First-principles data

Q: What does r²SCAN on HSE06 geometries give for Fe on Ga's site next to Si on Ga's site in wurtzite GaN (P63mc) (charge +1, spin 5/2, about C1 symmetry, nucleus: Ga with 4 N at 1.94 to 1.96 Å, 3.19 Å from the atom with the most spin)?
A: The quadrupole coupling eQVzz/h of ⁶⁹Ga is 4.88 MHz and the net spin on the atom (in its Voronoi cell) is 0.010 electrons.